| formula | symmetry | system | measured | functional | remark | result |
|---|---|---|---|---|---|---|
| orthorhombic WRu | Imma | - | - | PET-OMat-S (machine-learned potential) | - | heat of formation 0.22 eV atom⁻¹ |
| cubic BaIn3 | Pm-3m | - | - | r²SCAN | without LO-TO splitting | highest Γ-point phonon frequency 118 cm^-1 |
| orthorhombic SiSe2 (silicon diselenide) | Ibam | +0.75% uniaxial deformation along [100] | - | rev-vdW-DF2 | doubtful: it relaxed to a cell whose proportions differ from the given one's by over 8% | average electron effective mass 0.58 mₑ |
| trigonal Ba2In3GaO8 | P3 | - | - | GGA-PBEsol | - | cell volume per atom 18.1 Å³/atom |
| cubic HfZr3Co4Ni4In4 | P-43m | - | - | GGA-PBEsol | - | cell volume per atom 14.9 Å³/atom |
| W18O49 | P2/m | +1.5% biaxial strain in the (001) plane, other dimensions held | - | GGA-PBEsol | - | DOS within ~0.4 eV of EF 0.193 states/eV per atom; strain energy per atom 10.24 meV/atom; direction-averaged in-plane stress σip (positive for tension) 7.986 GPa |
| orthorhombic PbSnS2 | Amm2 | - | - | r²SCAN+rVV10 | - | average electron effective mass 0.22 mₑ |
| CsUAuTe3 | Cmcm | - | - | DFT-LDA | - | net magnetic moment μ 0.33 μB/atom |
| hexagonal HfPdNiAl | P-6m2 | - | - | SevenNet-0 (machine-learned potential) | - | lowest Γ-point phonon frequency excluding acoustic modes (imaginary reported as negative) 70.10 cm^-1 |
| rhombohedral KInO2 | R-3m | - | - | GGA-PBEsol | - | lowest Γ-point phonon frequency excluding acoustic modes (imaginary reported as negative) -117.3 cm^-1 |
| tetragonal Ca2MgNi4Al3 | P-4m2 | - | - | r²SCAN | - | mass per unit volume 4.056 g/cc; average distance from each atom to its closest neighbor 2.554 Å; lattice parameter a 4.200 Å; unit-cell parameter c 9.752 Å; mean radius of the first coordination shell around the nickel site 2.436 Å |
| triclinic C6H8Cl6Cu2N4 | P-1 | -2.4% (001) biaxial strain | - | rVV10 | not the ground state | largest local spin magnetic moment μ_spin 0.519 Bohr magnetons; strain energy per atom 2.006 meV/atom; direction-averaged in-plane stress σip (positive for tension) -1.063 GPa |
| trigonal Na2ZrF6 (disodium hexafluorozirconate) | P-31m | - | - | PET-MAD-S 1.6 (machine-learned potential) | without LO-TO splitting | highest Γ-point phonon frequency 570 cm^-1 |
| trigonal selenium | P3_121 | - | bulk modulus 9.1 GPa (hexagonal, 298 K) | r²SCAN+D3(BJ) | - | bulk modulus K 19 GPa |
| monoclinic Sc2Ge2Se7 | C2/m | - | - | GGA-PBEsol | - | DOS within ~0.4 eV of EF 0.223 states/eV per atom |
| trigonal Sn4Cd2S3Te3 | P3m1 | - | - | r²SCAN | - | mass per unit volume 6.075 g/cc; average distance from each atom to its closest neighbor 2.959 Å; lattice parameter a 4.257 Å; unit-cell parameter c 20.53 Å; mean distance between the cadmium site and the 6 closest atoms 2.928 Å |
| In2Al5P6As | R3m | +1.5% biaxial strain in the (11-20) plane, other dimensions held | - | GGA-PBEsol | - | calculated lowest direct band-gap energy E_dir 1.540 eV |
| tetragonal SnGeSi2N4 | I-4 | - | - | PET-OMat-S (machine-learned potential) | - | lowest Γ-point phonon frequency excluding acoustic modes (imaginary reported as negative) -249.6 cm^-1 |
| TiPt5P | P4/mmm | +1% biaxial strain in the (001) plane | - | MS2 | - | DOS within ~0.2 eV of EF 0.599 states/eV per atom |
| monoclinic Ag2SnSbS4 | P2/m | - | - | AM05 | - | DOS within ~0.2 eV of EF 0.215 states/eV per atom |
| tetragonal Cs2TiWN4 | I-4 | - | - | r²SCAN | - | heat of formation -1.01 eV atom⁻¹ |
| orthorhombic WTi3O8 | Immm | +2.4% (001) biaxial strain | - | MACE-MPA-0 (machine-learned potential) | - | strain energy per atom 16.45 meV/atom; direction-averaged in-plane stress σip (positive for tension) 9.380 GPa |
| monoclinic YAg2Zn | C2/c | - | - | PET-OMat-S (machine-learned potential) | without LO-TO splitting | highest Γ-point phonon frequency 198 cm^-1 |
| orthorhombic Ru2TaVO8 | Imm2 | +2.4% (010) biaxial strain | - | BLYP | - | DOS within ~0.4 eV of EF 0.452 states/eV per atom |